[the study of a defect (r2SCAN+rVV10, against HSE06's band edges)] monoclinic SnSe5 [#12], Mg interstitial (Mg_i): defect's formation energy in mid-gap, under the growth that favours it = 0.04 eV, interstitial's formation energy in mid-gap, from its element = -2.97 eV
[the study of a defect (r2SCAN, against HSE06's band edges)] Zn4SeS3 [R3m], interstitial F: defect's formation energy in mid-gap, under the growth that favours it = 0.79 eV, interstitial's formation energy in mid-gap, from its element = -2.25 eV
[the study of a defect (r2SCAN, against HSE06's band edges)] K4BaTa6Si4O26 [Amm2], Fe on Si's site: defect's formation energy in mid-gap, under the growth that favours it = 1.10 eV
[the study of a defect (r2SCAN, against HSE06's band edges)] Fe3Al2Si3 [P-1], interstitial O: defect's formation energy in mid-gap, under the growth that favours it = 3.63 eV, interstitial's formation energy in mid-gap, from its element = -1.71 eV